Simulation summary

## SrNi₄In₂ (No. 140), In-site Al (Al_In), on 1 of 8 sublattice sites
HSE results
remark: doubtful: it includes the strain energy of another functional's geometry
substitution energy: -1.0 eV